DFT results

Formula	Case	Theory	Remark	Relative enthalpy ΔH of the singlet TS in step 2 of 2 at 298 K (separated reactants as zero) [kJ/mol]
gas-phase protolysis Ru(CH2CHCH2)2(cod) + HCl → Ru(CH2CHCH2)(cod)Cl + CH3CHCH2	cod: 1,5-cyclooctadiene	PBE0-D3(BJ)//ωB97X-D3(BJ)	the same calculation in ωB97M-V missed its lab check on activation energies	69.6